Calculated properties

[r²SCAN+rVV10] NiICl (space group R3m): total magnetic moment per atom = 0.00 μB per atom
[HSEsol] Bi2BaO2F4 (space group I4/mmm): total magnetic moment per atom = 0.00 μB per atom
[HSEsol] Rb2MgS2 (space group Ibam): total magnetic moment per atom = 0.00 μB per atom
[r²SCANh] strontium calcium molybdenum oxide (SrCa2MoO6) (space group P-1): total magnetic moment per atom = 0.00 μB per atom